{"formula": "Ge diffusion along the Σ5 (310)[001] symmetric tilt grain boundary in fcc Au", "xc": "RPBE", "remark": "the same calculation in r2SCAN missed its lab check; may depend on the cell's width", "segregation energy from its most stable site in bulk Au (negative if bound) [eV]": -0.46}